SG4 predicts that La2SbTe (R-3m) has a frequency of the lowest Γ-point optical mode (negative values denote imaginary frequencies) of 100.9 cm⁻¹.

GGA-PBEsol predicts that RuTi5 (Cmmm) (+1% axial strain in the [100] direction) has a frequency of the lowest Γ-point optical mode (negative values denote imaginary frequencies) of 113.8 cm⁻¹.